Calculated properties

formula; symmetry; functional; remark; result
Zr2Ir; I4/mcm, tetragonal; the RPA on formation and cohesion (on PBEsol's orbitals); from hcp Zr; energy of formation from the elements within the RPA -0.68 eV/atom
RhSbO4; Pnc2, orthorhombic; the RPA on formation and cohesion (on PBEsol's orbitals); -; "energy of formation from the elements within the RPA -1.19 eV/atom; cohesive energy E_coh from ACFDT-RPA 4.15 eV/atom"